First-principles data

## CoP2 (#14), Ge at the P position, atomic position 4e: 0.34, 0.63, 0.13
r2SCAN with HSE06 band edges results
transition level ε(1-/0) measured from the VBM: 0.01 eV
transition level ε(1-/0) measured down from the CBM: 0.76 eV

## zinc-blende GaAs (F-43m), In on Ga's site next to O on As's site
r²SCAN results
remark: the host may rearrange around O_As(-1)
association energy (isolated defects minus complex) for (In_Ga–O_As)′ from In_Ga^× + O_As′: 0.58 eV

## Bi2O9W2 (#60), interstitial O, under the most favorable growth conditions for the defect
r2SCAN with HSE06 band edges results
remark: further charges may be stable
ΔEf(q = -2) with the Fermi energy at the VBM: 6.93 eV

## bixbyite In2O3 (Ia-3), interstitial Cl
DD-RSH-CAM results
remark: further charges may be stable
transition level ε(1+/3+) measured from the VBM: 1.53 eV
transition level ε(1+/3+) measured down from the CBM: 2.17 eV
transition level ε(0/1+) measured from the VBM: 2.43 eV
transition level ε(0/1+) measured down from the CBM: 1.26 eV
transition level ε(1-/0) measured from the VBM: 2.60 eV
transition level ε(1-/0) measured down from the CBM: 1.10 eV

## I2O11S2 (#14), H interstitial
r2SCAN+rVV10 with HSE06 band edges results
remark: further charges may be stable
zero-phonon line for hole capture in charge state -1: 3.09 eV
relaxation energy for hole capture in charge state -1: 1.06 eV
peak emission energy Eem for hole capture at charge -1 (if radiative): 2.03 eV
PL FWHM (300 K, hole capture, initial charge -1): 0.64 eV

## Pr2TiO5 (Pnma), (210) surface, ending in 3 O over 2 O, from the bulk band edges
HSE06 results
remark: 4f levels left out
valence band maximum below the vacuum level: 6.88 eV

## cubic LaAlO3 (Pm-3m), neutral Al vacancy, Al-rich
r²SCAN results
energy of formation with atoms fixed at their unrelaxed positions: 14.34 eV
variation of the total magnetic moment: 1 μ_B

## CsO4Re (#62), (001) surface, O-terminated, with O and Re beneath, from the bulk band edges
HSE06 results
valence band maximum below the vacuum level: 8.86 eV